Calculated properties

We ran PBE0@PBE on MgPbSSe in Cm, #8 and found that its theoretical energy band gap is 1.94 eV.
When the (100) surface plane of MoGaAs in I4mm, #107 (slab thickness = 8.2 Å) is calculated with DFT-r2SCAN (remark: doubtful: it includes the strain energy of another functional's geometry), the surface formation energy is 1.89 J m-2.
When the (001) surface plane of Ta2NbGe3Si3 in C2, #5 (slab thickness = 6.7 Å) is calculated with DFT-PBE, the D(E) averaged from about 0.2 eV below to about 0.2 eV above E_F is 0.783 states/eV per atom.
When PdNiGeSi in Pmn21, #31 is calculated with PET-OMat-S (machine-learned potential) (remark: without LO-TO splitting), the highest Γ-point phonon frequency is 327 cm^-1.